The V_O-F_O associate in A-La2O3 (charge -2, spin 3/2, on the O site with 6 La at a mean 2.73 Å and the O site with 4 La at a mean 2.39 Å, about Cs symmetry, nucleus: La with 6 O at 2.40 to 3.05 Å, 3.76 Å from the atom with the most spin) was studied in HSE06 hybrid DFT (remark: hardly checked against measurements for such a metal; the ground state is unsure; the orbital term is left out, and may be large; the isotropic part lacks core polarization), where its principal ¹³⁹La hyperfine coupling of smallest magnitude equals 28.0 MHz, its intermediate-magnitude principal value of the HFC tensor A(¹³⁹La) equals 33.7 MHz and its largest-magnitude principal value of the ¹³⁹La hyperfine tensor equals 37.8 MHz.